At the HSE06 on r2SCAN geometries level, an O atom (bonded to 2 Ga and 1 Zn; 3.27 Å from the defect) at an O vacancy (charge +2; the missing O was bonded to 1 In and 2 Ga; nearest metals In at 2.1 Å, Ga at 2.6 Å, Ga at 2.6 Å, In at 3.3 Å and Zn at 3.4 Å) in amorphous InGaZnO4 of low density (5.53 g/cm³) (remark: such values missed their lab check; a learned potential made the glass) shows a C_Q(¹⁷O) of 6.28 MHz.